First-principles data

compound & functional & remark & result \\
\hline
reaction TiCl$_4$* + SiH$_3$* → TiCl$_3$* + SiH$_3$Cl* on the Si-terminated C54-TiSi$_2$(111) surface & harmonic transition-state theory on r2SCAN+rVV10//rev-vdW-DF2 & the same calculation in rev-vdW-DF2 missed its lab check on barriers; further bonds break past the saddle & base-10 logarithm of the per-site forward rate constant in s⁻¹ at 200 °C and unit coverages 8.0; base-10 logarithm of the per-site forward rate constant in s⁻¹ at 300 °C and unit coverages 8.7; base-10 logarithm of the per-site forward rate constant in s⁻¹ at 400 °C and unit coverages 9.1 \\
dissociation of gaseous HfF$_3$(NH$_3$) into HfF$_3$ and NH$_3$ & B2GP-PLYP-D3(BJ)//ωB97X-D3(BJ) & not checked against measurements & energy required to break the bond at T = 0 K 0.92 eV \\
SOBr$_2$ + O⁺ + 2e⁻ channel in the electron ionization of gas-phase SO$_2$Br$_2$ & PBE0-D3(BJ)//ωB97X-D3(BJ) & not checked against measurements & 0 K thermochemical threshold energy 17.75 eV \\
gas-phase dissociation AuMe2 → AuMe + CH3 & r2SCAN-D4//ωB97X-D3(BJ) & not checked against measurements & energy required to break the bond at T = 0 K 1.15 eV \\